[r2SCAN+rVV10] 1H-WS2 monolayer, free-standing, with two side-by-side S vacancies in the upper S plane and one Ga atom, transition state for permeation through the layer: distortion energy of the sheet = 5.78 eV